Calculated properties

Q: What does r²SCAN give for Ta₂Cu (space group I4/mmm) (on the lattice of Ta2Pt)?
A: The electronic density of states near the Fermi level (within about 0.2 eV) is 0.774 states/eV per atom and the mean magnitude of the group velocity on the Fermi surface is 4.673 10⁵ m/s.

Task: estimate the PBEsol result for BaCaCu₄Si₄ (space group Cmmm).
Answer: electronic density of states near the Fermi level (within about 0.2 eV) 0.379 states/eV per atom, Voigt–Reuss–Hill shear modulus 50.47 GPa, VRH Young's modulus 128.3 GPa, Poisson's ratio (Voigt–Reuss–Hill average) 0.271, vL (polycrystal) 5.499 km s⁻¹ and transverse elastic wave velocity in the polycrystal 3.084 km s⁻¹

Task: estimate the r²SCAN result for Sb₂S₅ (space group C2/c).
Answer: mean distance between the S site and its first-shell neighbors 2.616 Å

Task: estimate the HISS result for LaSnO (space group P4/nmm).
Answer: V/N 23.2 A^3/atom

Q: What does PBEsol+D4 give for Rb₂Li₄PSb (space group Pmm2)?
A: The softest optical mode frequency at q = 0 (negative if unstable) is 41.19 cm-1.

Q: What does PBEsol give for In₄N₃P (space group P4̄3m)?
A: The softest optical mode frequency at q = 0 (negative if unstable) is 92.67 cm-1, the average lattice thermal conductivity at 300 K is 30.55 W/(m·K) and the direction-averaged lattice contribution to the thermal conductivity at 300 K with every element isotopically pure is 30.65 W/(m·K).

Experiment gives unstrained SrWO4 (scheelite, I41/a) a density of 6.354 g/cm³. Experiment gives unstrained SrWO4 (tetragonal, I41/a) a = 5.4, c = 11.9 Å.
Task: estimate the r²SCAN result for scheelite SrWO₄ (+0.8% uniaxial strain along [110]).
Answer: length of lattice vector c 11.90 Å, D_calc 6.309 g/cm3, ⟨dNN⟩ 1.918 Å, smallest first-neighbour distance of strontium 2.575 Å, longest Sr–X distance (X = first-shell neighbor) 2.638 Å and mean transverse strain ε_trans -0.234 %

Q: What does AFQMC give for B₂AlInPAs₃ (space group Cm)?
A: The atomization energy per atom is 3.867 eV per atom.

Q: What does r2SCAN+rVV10 give for SnB₂O₃Cl₂ (space group P31m)?
A: The enthalpy of formation is -1.73 eV per atom.

Q: What does r²SCAN give for SrCa3Rh4Sn4 (space group I4mm)?
A: The calculated bandgap is 0.00 eV.

Q: What does HISS give for PtSiP₂ (space group P4̄m2) (on the lattice of NiSiP2)?
A: The electronic density of states near the Fermi level (within about 0.2 eV) is 0.198 states/eV per atom and the mean magnitude of the group velocity on the Fermi surface is 7.778 10⁵ m/s.

Task: estimate the r²SCAN result for RbNaZrF₆ (space group P312) (remark: doubtful).
Answer: harmonic mean of the directional hole effective masses 5.299 m₀

Q: What does PBEsol give for Sr2LuPO6 (space group Fm-3m) (started as C2/m)?
A: The V/N is 11.6 A^3/atom.

Q: What does PBEsol give for YTiPO (space group P4/nmm)?
A: The ρ(300 K) is 43.6 μΩ cm.

Task: estimate the HSE06+BSE result for K2WO4 (space group I-42m).
Answer: binding energy of the first direct exciton 3.170 eV, spectral position of the lowest-energy bright exciton 3.114 eV and BSE refractive index at 589 nm 1.555

Q: What does MACE-MPA-0 (machine-learned potential) give for Na₂HOCl (space group P2₁/m)?
A: The incompressibility is 24 GPa.